Calculated properties

compound  space group  method  V/N [A^3/atom]
Sr2BiNbO6  I4/m  DFT (PBEsol)  14.6
InGaAs<sub>2</sub>N<sub>4</sub>  P3m1, trigonal  DFT (r2SCAN)  13.8
Ti<sub>2</sub>IrNiSi<sub>2</sub>  Pmn2<sub>1</sub>, orthorhombic  CHGNet 0.3.0 (machine-learned potential)  14.1
PtAl<sub>4</sub>  I4/m, tetragonal  MACE-MPA-0 (machine-learned potential)  15.5